Simulation summary

## bare Rh(111), surface Rh atom (bonded to H and 9 Rh; level with the adsorbate-free surface's top heavy atom; one of 4 alike) beside reacted Si2H6 (split into H2Si2 (on Rh) and 4 × H (on Rh)), coverage 1.01 per nm²
RPBE ΔSCF on r2SCAN+rVV10 geometries results
remark: its lab check passed, but had no case like this; other products may be lower
Rh 3d5/2 binding energy (referenced to the Fermi level, calibrated to one measured line): 306.77 eV
binding energy offset of the rhodium 3d5/2 photoemission peak from the substrate's own peak: -0.45 eV